First-principles data

r²SCAN gives an O atom (bonded to 1 Ga and 3 Zn; 3.20 Å from the defect) at an O vacancy holding one H (charge -1; as H on metal; the missing O was bonded to 3 In and 1 Zn; nearest metals Zn at 1.5 Å, Zn at 1.7 Å, Zn at 1.8 Å, Zn at 2.4 Å and Zn at 3.2 Å) in non-crystalline InGaZnO4 (remark: such values missed their lab check; a learned potential made the glass; metals trap two of the electrons, and in HSE06 such forms are almost never as stable as charge +1; includes a lasting rearrangement of the glass) a quadrupole coupling C_Q of ¹⁷O of 1.59 MHz and a field-gradient asymmetry η of 0.51.